{"formula": "monoclinic ordered Mg0.125Cd0.5Zn0.375S", "sg": "Cm", "case": "Cu_{Cd} (site 3 of 4), x_Cu = 12.5%", "xc": "r²SCAN", "remark": "doubtful: the moment doesn't fit the electron count, so bands are partly filled on this k-mesh", "total spin moment per cell [Bohr magnetons]": 0.778, "maximum spin magnetic moment on a single atom [Bohr magnetons]": 0.323}